PBEsol run on In4GaAs4Sb [I-4m2], +0.75% (001) biaxial strain finished: volume = 28.4 Å³ per atom
PBEsol run on Pd3PtPb4 [Pm] finished: volume = 20.7 Å³ per atom